Computed values

* (321) twin in C11b-type MoSi₂: DFT (r2SCAN) minimum Mo–Mo separation 3.10 Å, shortest Mo-Si contact 2.39 Å, minimum Si–Si separation 2.35 Å